Formula	Symmetry	Method	Cu-site Vzz [×10²¹ V/m²]	(Vxx − Vyy)/Vzz at the Cu site	Unsigned quadrupole coupling constant (QCC) of Cu [MHz]	Cu NQR frequency ν_NQR (highest line) [MHz]	Zn-site Vzz [×10²¹ V/m²]	(Vxx − Vyy)/Vzz at the Zn site
Cu₂ZnZr₃	P4/mmm, tetragonal	DFT-r2SCAN	-0.27	0.00	1.42	0.711	-0.13	0.00